Simulation summary

r2SCAN ΔSCF predicts that the mean line of the regular Ru atoms inside the electrode in a stack of a-HfO2 with Ru(0001) top and bottom electrodes (remark: one small model of the interface; the stack has a lower, rebuilt form) has a Ru 3d binding energy relative to gas-phase RuO4 (solid referenced to the Fermi level, gas to the vacuum level) of -15.14 eV.